Calculated properties

C2ZnN2Te2 (C2/m) (P = 0.5 GPa) was studied in HSE06+D3, where its cell volume per atom equals 22.6 Å3/atom.
Within DFT (r2SCAN), Mn2Rh3Ge (P-3m1) (P = 6 GPa) is found to have a cell volume per atom of 13.4 Å3/atom.
Within DFT (PBEsol), CaS2 (C2/c) is found to have a cell volume per atom of 21.5 Å3/atom.
Within HISS, MgCd2Cu2O5 (Cm) (remark: not the ground state) is found to have a cell volume per atom of 12.4 Å3/atom.
Within Stillinger-Weber (force field), CdHgSTe (P3m1) is found to have a cell volume per atom of 29.0 Å3/atom.
Within rev-vdW-DF2, TaZrSe2 (P63/mmc) is found to have a cell volume per atom of 21.7 Å3/atom.
Within r²SCAN+rVV10, Ga2B2N3As (P3m1) (P = 6 GPa) is found to have a cell volume per atom of 11.2 Å3/atom.
AgAu2Sn (Cmc21) was studied in hybrid DFT (HSE06), where its cell volume per atom equals 19.8 Å3/atom.